crystal & symmetry & system & functional & result \\
\hline
orthorhombic AuCuSn2 & Imm2 & (010) surface plane, 10.5 Å film & DFT-PBEsol & mean distance to the nearest neighbour 2.637 Å; distance between the film's outermost nuclei 10.23 Å; shortest distance between two atoms 2.490 Å \\
Ti2InN3 & P-3m1 & (10-10) surface, 10.6 Å film & DFT-PBEsol & mean distance to the nearest neighbour 1.986 Å; distance between the film's outermost nuclei 10.16 Å; shortest distance between two atoms 1.794 Å \\
orthorhombic CdIn & Cmmm & (010) surface plane, 11.8 Å film & DFT-PBE & mean distance to the nearest neighbour 3.227 Å; distance between the film's outermost nuclei 9.812 Å; shortest distance between two atoms 3.207 Å \\
orthorhombic Ta3CN2 & Amm2 & (010) surface plane, 9.2 Å film & DFT-PBEsol & mean distance to the nearest neighbour 2.045 Å; distance between the film's outermost nuclei 8.179 Å; shortest distance between two atoms 1.978 Å \\
CoNiB & Ima2 & (010) surface, 4.9 Å film & DFT-PBEsol & mean distance to the nearest neighbour 1.972 Å; distance between the film's outermost nuclei 3.937 Å; shortest distance between two atoms 1.951 Å \\
stishovite (SiO2) & - & (001) surface plane, 5.3 Å film & DFT (r2SCAN) & mean distance to the nearest neighbour 1.666 Å; distance between the film's outermost nuclei 5.542 Å; shortest distance between two atoms 1.666 Å \\
hexagonal ThAl2 & P6/mmm & (11-20) surface plane, 8.8 Å film & DFT (r2SCAN) & mean distance to the nearest neighbour 2.801 Å; distance between the film's outermost nuclei 6.808 Å; shortest distance between two atoms 2.555 Å \\
ScAg & - & (110)-oriented film, about 10 Å thick, with La for the outermost Sc & DFT-PBEsol & mean distance to the nearest neighbour 2.911 Å; height between the outermost atoms 8.376 Å; distance from a replaced site to the nearest atom of the rest of the film 3.050 Å \\